Simulation summary

With r²SCAN+rVV10, we obtain for Ba<sub>4</sub>IrAu (C2/c, No. 15) a magnetic moment of 0.08 μB per atom. Calculations on BaPtNpO<sub>6</sub> (P312, No. 149) with DFT-r2SCAN yield a magnetic moment of 0.11 μB per atom. Calculations on Rh<sub>3</sub>Pt<sub>5</sub> (I-4m2, No. 119) with DFT-r2SCAN yield a magnetic moment of 0.43 μB per atom. Calculations on BaSrCu<sub>3</sub>AmO<sub>7</sub> (Pmm2, No. 25) with DFT-r2SCAN yield a magnetic moment of 0.00 μB per atom. Calculations on Fe<sub>2</sub>VO<sub>3</sub>(PO<sub>4</sub>) (Cm, No. 8) with r²SCAN+U yield a magnetic moment of 0.73 μB per atom. Calculations on ZrFeNi (Imma, No. 74) with DFT-r2SCAN yield a magnetic moment of 0.00 μB per atom. Calculations on V<sub>5</sub>Mo (C2/m, No. 12) with DFT-r2SCAN yield a magnetic moment of 0.00 μB per atom. With DFT-r2SCAN, we obtain for La<sub>3</sub>Al<sub>2</sub>Sn<sub>3</sub> (Cmcm, No. 63) a magnetic moment of 0.11 μB per atom. With DFT-r2SCAN, we obtain for V<sub>8</sub>Mo (I4/mmm, No. 139) a magnetic moment of 0.00 μB per atom. With r²SCAN+U, we obtain for Li2CoCrO4 (P2/m) a magnetic moment of 0.00 μB per atom. With DFT-r2SCAN, we obtain for NiIrZnIn (F-43m, No. 216) a magnetic moment of 0.07 μB per atom. With r²SCAN+U, we obtain for SrYCr<sub>2</sub>O<sub>8</sub> (F222, No. 22) a magnetic moment of 0.08 μB per atom.